DFT results

1. ScAgCu2F8 in I-4, +3.6% biaxial strain in the (001) plane: r²SCAN magnetic moment 0.17 μB per atom
2. Mn4SiC2As in P-6m2, No. 187: HSEsol (remark: not the ground state) magnetic moment 1.48 μB per atom